First-principles data

According to transition-state theory on optB88-vdW//r²SCAN+rVV10, the reaction Ru(tmm)(CO)3 → C7H5O3Ru* + H* (by C-H scission; Ru(tmm)(CO)3 = tricarbonyl(trimethylenemethane)ruthenium) at a full inhibitor layer of trimethylamine (bound by NMe3 → C3H8N* + ½ H2; 3.2 per nm²) on bare ruthenium(0001) (cell footprint 1.57 nm², gas pressure set to 10 Pa) (remark: not checked against measurements; with estimated vibrations) has an Arrhenius E$_{a}$ of the reaction from the adsorbed state at 250 °C of 1.46 eV, a log10(k/s⁻¹) from the adsorbed state at 250 °C of -1.6, a log10(k$_{rev}$/s⁻¹) at 250 °C of 8.3 and a log10 of the reaction probability per impingement at T = 250 °C of -12.6.
According to transition-state theory on r²SCAN+rVV10, the reaction AlEt3 → C6H14Al* + H* (by C-H scission; AlEt3 = triethylaluminium) at a full inhibitor layer of (dimethylamino)trimethylsilane (bound by SiMe3(NMe2) → SiC5H14N* + ½ H2; 2.0 per nm²) on bare tungsten(110) (cell footprint 1.48 nm², gas pressure set to 10 Pa) (remark: not checked against measurements; from a constrained structure, not a true saddle; the top may be a constrained point on the way into the layer; with estimated vibrations) has an Arrhenius E$_{a}$ of the reaction from the adsorbed state at 250 °C of 0.86 eV, a log10 of the forward prefactor in s⁻¹ at 250 °C, with the adsorbed state as the initial state of 12.1, a log10(k/s⁻¹) from the adsorbed state at 250 °C of 3.8, a log10(k$_{rev}$/s⁻¹) at 250 °C of -0.3 and a log10 of the reaction probability per impingement at T = 250 °C of -8.4.
According to transition-state theory on ωB97M-V//r²SCAN+rVV10, the reaction O-H* + Hf(OtBu)4 → O-Hf(OtBu)3* + tBuOH (Hf(OtBu)4 = tetrakis(tert-butoxo)hafnium) at a full inhibitor layer of butanethiol (bound by BuSH + OH* → C4H9S* + H2O; 3.3 per nm²) on a-HfO$_{2}$ with an OH site density of 6.7 sites/nm² (cell footprint 1.19 nm², gas pressure set to 10 Pa) (remark: not checked against measurements; a surface atom is drawn up, over an unknown barrier; an unconfirmed saddle; crowded by its periodic images; one patch of a glass that a learned potential made; with estimated vibrations) has an Arrhenius E$_{a}$ of the reaction from the adsorbed state at 250 °C of 1.42 eV and a log10(k/s⁻¹) from the adsorbed state at 250 °C of -4.1.
According to transition-state theory on optB88-vdW//r²SCAN+rVV10, the reaction [C5H7O2]* + Hf(MeCp)2Me(OMe) → Me* + [C5H7O2]Hf(MeCp)2(OMe) (Hf(MeCp)2Me(OMe) = methoxo(methyl)bis(methylcyclopentadienyl)hafnium) at a full inhibitor layer of acetylacetone (enol) (bound by Hacac + NH2* → C5H7O2* + NH3; 3.4 per nm²) on a-Si$_{3}$N$_{4}$ with 4.3 NH$_{2}$/nm² and 4.3 NH/nm² (cell footprint 1.16 nm², gas pressure set to 10 Pa) (remark: not checked against measurements; from a constrained structure, not a true saddle; its edge-sharing tetrahedra may be unusually reactive; one patch of a glass that a learned potential made; the slab has a lower form; with estimated vibrations) has an Arrhenius E$_{a}$ of the reaction from the adsorbed state at 250 °C of 5.91 eV, a log10(k/s⁻¹) from the adsorbed state at 250 °C of -47.1 and a log10 of the reaction probability per impingement at T = 250 °C of -57.2.